First-principles data

Formula & Symmetry & Case & Theory & Result & experiment \\
\hline
ZrTaSe2Te2 & P-3m1, #164 & - & rVV10 & stiffness matrix element C33 49.38 GPa; stiffness matrix element C44 14.93 GPa; Voigt-Reuss-Hill Poisson ratio ν_VRH 0.230 & - \\
Al2SSe2 & P-3m1, #164 & - & rev-vdW-DF2 & stiffness matrix element C33 41.46 GPa; stiffness matrix element C44 6.64 GPa; Voigt-Reuss-Hill Poisson ratio ν_VRH 0.298 & - \\
AgGa4AlSe8 & P-42m, #111 & lattice fixed to that of AgIn4AlSe8 & r²SCAN & stiffness matrix element C33 32.90 GPa; stiffness matrix element C44 21.05 GPa; Voigt-Reuss-Hill Poisson ratio ν_VRH 0.158; longitudinal wave speed cL in a polycrystal 3.292 km/s; polycrystalline shear wave velocity 2.098 km/s; ΘD (elastic) 224.9 K & - \\
Hf4GaGeSi2 & P-6m2, #187 & - & r²SCAN & stiffness matrix element C33 191.3 GPa; stiffness matrix element C44 95.42 GPa; Voigt-Reuss-Hill Poisson ratio ν_VRH 0.340; longitudinal wave speed cL in a polycrystal 4.180 km/s; polycrystalline shear wave velocity 2.060 km/s; ΘD (elastic) 254.4 K & - \\
K5AuAs2 & R-3m, #166 & - & r²SCAN & stiffness matrix element C33 53.71 GPa; stiffness matrix element C44 3.88 GPa; Voigt-Reuss-Hill Poisson ratio ν_VRH 0.326; longitudinal wave speed cL in a polycrystal 3.016 km/s; polycrystalline shear wave velocity 1.532 km/s; ΘD (elastic) 161.3 K & - \\
GeSi5 & R32, #155 & - & r²SCAN & stiffness matrix element C33 221.5 GPa; stiffness matrix element C44 52.81 GPa; Voigt-Reuss-Hill Poisson ratio ν_VRH 0.211; theoretical Vickers hardness (Hv, empirical model) 10.08 GPa; longitudinal wave speed cL in a polycrystal 7.958 km/s; polycrystalline shear wave velocity 4.816 km/s & - \\
SrSc2HfO6 & R-3, #148 & - & r²SCAN & stiffness matrix element C33 240.6 GPa; stiffness matrix element C44 61.14 GPa; Voigt-Reuss-Hill Poisson ratio ν_VRH 0.284; longitudinal wave speed cL in a polycrystal 6.689 km/s; polycrystalline shear wave velocity 3.674 km/s; ΘD (elastic) 505.4 K & - \\
BS & P-3m1, #164 & - & LDA & stiffness matrix element C33 28.02 GPa; stiffness matrix element C44 5.45 GPa; Voigt-Reuss-Hill Poisson ratio ν_VRH 0.207 & - \\
IrPt5Cu4 & P4/mmm, #123 & - & r²SCAN & stiffness matrix element C33 259.0 GPa; stiffness matrix element C44 97.45 GPa; Voigt-Reuss-Hill Poisson ratio ν_VRH 0.350; longitudinal wave speed cL in a polycrystal 4.402 km/s; polycrystalline shear wave velocity 2.115 km/s; ΘD (elastic) 295.6 K & - \\
Ta2PdSb3 & P-4m2, #115 & - & PBEsol & stiffness matrix element C33 250.8 GPa; stiffness matrix element C44 59.56 GPa; Voigt-Reuss-Hill Poisson ratio ν_VRH 0.313; longitudinal wave speed cL in a polycrystal 4.455 km/s; polycrystalline shear wave velocity 2.323 km/s; ΘD (elastic) 285.5 K & - \\
ordered Mg0.5Cd0.5S & P-4m2, #115 & lattice fixed to that of MgCdSe2 & r²SCAN & stiffness matrix element C33 48.58 GPa; stiffness matrix element C44 27.37 GPa; Voigt-Reuss-Hill Poisson ratio ν_VRH 0.234; longitudinal wave speed cL in a polycrystal 4.421 km/s; polycrystalline shear wave velocity 2.607 km/s; ΘD (elastic) 284.8 K & - \\
Mg2ScTiIr2Zn2 & P-4m2, #115 & lattice fixed to that of Mg2TiVIr2Zn2 & r²SCAN & stiffness matrix element C33 212.8 GPa; stiffness matrix element C44 103.3 GPa; Voigt-Reuss-Hill Poisson ratio ν_VRH 0.340; longitudinal wave speed cL in a polycrystal 5.271 km/s; polycrystalline shear wave velocity 2.594 km/s; ΘD (elastic) 354.2 K & - \\
NbRu5NiAl5 & I-4m2 & - & r²SCAN & stiffness matrix element C33 369.8 GPa; stiffness matrix element C44 117.7 GPa; Voigt-Reuss-Hill Poisson ratio ν_VRH 0.270; longitudinal wave speed cL in a polycrystal 6.812 km/s; polycrystalline shear wave velocity 3.822 km/s; ΘD (elastic) 532.0 K & - \\
MoAl5 & R32 & - & HSEsol & stiffness matrix element C33 302.6 GPa; stiffness matrix element C44 109.2 GPa; Voigt-Reuss-Hill Poisson ratio ν_VRH 0.202; longitudinal wave speed cL in a polycrystal 7.893 km/s; polycrystalline shear wave velocity 4.823 km/s; ΘD (elastic) 643.5 K & - \\
chalcopyrite ZnGeAs2 & - & at p = 0.5 GPa & r²SCAN & stiffness matrix element C33 114.0 GPa; stiffness matrix element C44 58.43 GPa; Voigt-Reuss-Hill Poisson ratio ν_VRH 0.246; longitudinal wave speed cL in a polycrystal 4.991 km/s; polycrystalline shear wave velocity 2.898 km/s; ΘD (elastic) 340.1 K & ZnGeAs2 (I-42d) at ambient pressure: transverse speed of sound 2.73 km/s, Debye temperature 263 K (from elastic constants) \\
Hf2RuGe2 & P4/mbm, #127 & - & PBEsol & stiffness matrix element C33 250.8 GPa; stiffness matrix element C44 108.1 GPa; Voigt-Reuss-Hill Poisson ratio ν_VRH 0.297; longitudinal wave speed cL in a polycrystal 4.903 km/s; polycrystalline shear wave velocity 2.632 km/s; ΘD (elastic) 342.1 K & - \\